DFT results

Q: What does r²SCAN+rVV10 give for a Si atom (bonded to 3 C and Cl) of intact adsorbed SiMe3Cl on Mo(110), with half a layer of O in threefold hollows (2×1) (coverage 0.89 per nm²) (remark: at best metastable, as a reacted form is lower)?
A: The Si-C bond length (min) is 1.85 Å, the largest bonded Si–C distance is 1.86 Å, the silicon–chlorine bond length is 2.15 Å and the height along the surface normal, measured from the adsorbate-free slab's topmost heavy atom is 3.0 Å.

Q: What does r²SCAN ΔSCF on r²SCAN+rVV10 geometries give for a C atom (in C8H8O2Ru; bonded to H, 2 C and Ru; one of 4 alike) of the adsorbed product of the step Ru(chd)(CO)3 → Ru(chd)(CO)2* + CO (chd = 1,3-cyclohexadiene) on hydroxylated α-cristobalite SiO2(101) (single silanols, 4.9 OH/nm²) (adsorption density 0.61 nm⁻²) (remark: not checked against measurements; the product may have lower forms)?
A: The core-level C 1s binding-energy shift (relative to C bonded to H, 2 C and Ru in gaseous Ru(chd)(CO)3, 1.43, 1.51 and 2.22 Å from its heavy neighbours) is -0.32 eV, the initial-state part of the C 1s shift (relative to C bonded to H, 2 C and Ru in gaseous Ru(chd)(CO)3, 1.43, 1.51 and 2.22 Å from its heavy neighbours) is 0.11 eV and the final-state (screening) part of the C 1s shift (relative to C bonded to H, 2 C and Ru in gaseous Ru(chd)(CO)3, 1.43, 1.51 and 2.22 Å from its heavy neighbours) is -0.43 eV.